First-principles data

Compound & System & Functional & Remark & Result \\
\hline
reaction Ru(tmm)* → Ru* + tmm* on Al-terminated RuAl(100) & tmm: trimethylenemethane & rev-vdW-DF2 & this method missed its lab check & activation barrier from the adsorbed reactant 1.64 eV \\
SiH$_3$SiH$_2$* dissociation into SiH$_3$* and SiH$_2$* on Mo(110) & - & rev-vdW-DF2 & this method missed its lab check; the saddle is mainly another motion than the bond's breaking; further bonds break past the saddle & activation barrier from the adsorbed reactant 0.28 eV \\
reaction Al(iPr-amd)Cl* → AlCl* + iPr-amd* on Al/Co-terminated CoAl(110) & iPr-amd: N,N'-diisopropylacetamidinate & optB88-vdW//rev-vdW-DF2 & the same calculation in rev-vdW-DF2 missed its lab check; the program warned about an electronic state & activation barrier from the adsorbed reactant 0.82 eV \\
CNH* → NH* + C* on the Mo/N-terminated β-Mo$_2$N(001) surface & - & optB88-vdW//rev-vdW-DF2 & the same calculation in rev-vdW-DF2 missed its lab check; the program warned about an electronic state; the saddle has no imaginary mode on a rigid slab & activation barrier from the adsorbed reactant 1.35 eV \\
the reaction CHCHCHCHCHC* → CHCHCH* + CHCHC* on Si-terminated tetragonal MoSi2(112) & - & RPBE//rev-vdW-DF2 & - & activation barrier from the adsorbed reactant 1.56 eV \\
*Ta(CH$_3$O)$_3$ → *Ta(CH$_3$O)$_2$ + *CH$_3$O on the Al-terminated (110) facet of Al$_3$Ta & - & r²SCAN+rVV10//rev-vdW-DF2 & the same calculation in rev-vdW-DF2 missed its lab check & activation barrier from the adsorbed reactant 0.87 eV \\
AlH$_2$(N(CH$_3$)$_2$)(a) → AlH$_2$(a) + N(CH$_3$)$_2$(a) on mixed Al/Ir-terminated IrAl (110) & - & r²SCAN+rVV10//rev-vdW-DF2 & the same calculation in rev-vdW-DF2 missed its lab check; a bond is so stretched that an adsorbate may be little more than its pieces & activation barrier from the adsorbed reactant 1.09 eV \\
CH$_2$NH$_2$* dissociation into CH$_2$* and NH$_2$* on W(110) & - & optB88-vdW//rev-vdW-DF2 & the same calculation in rev-vdW-DF2 missed its lab check & activation barrier from the adsorbed reactant 0.77 eV \\
CCHCHCHCHCO* dissociation into CHCHCHCHC* and CO* on Rh(111) & - & r²SCAN+rVV10//rev-vdW-DF2 & the same calculation in rev-vdW-DF2 missed its lab check; the slab's lower magnetic state isn't used & activation barrier from the adsorbed reactant 0.85 eV \\
the reaction Ru(PF3)3* → Ru(PF3)2* + PF3* on Ru/Si-terminated CsCl-type RuSi(110) & - & optB88-vdW//rev-vdW-DF2 & the same calculation in rev-vdW-DF2 missed its lab check & activation barrier from the adsorbed reactant 0.87 eV \\
SiClF* → SiF* + Cl* on Si/Ti-terminated Ti$_5$Si$_3$(0001) & - & rev-vdW-DF2 & this method missed its lab check; the program warned about an electronic state; the barrier may be too low, as DFT didn't follow the whole path & activation barrier from the adsorbed reactant 0.49 eV \\
reaction H2* → 2 H* on Ir(111) precovered with 2.5 (MeCp) per nm² & supercell area of 1.61 nm² & optB88-vdW//rev-vdW-DF2 & the same calculation in rev-vdW-DF2 missed its lab check on clean surfaces' barriers; the saddle is mainly another motion than the bond's breaking & activation barrier from the adsorbed reactant 0.41 eV; reverse activation barrier from the separately adsorbed products 1.11 eV; energy of the transition state relative to the gas-phase reactant 0.32 eV \\